DFT results

Crystal	Symmetry	Method	Formation energy [eV/atom]
CdZnO2	No. 187	r2SCAN	-1.3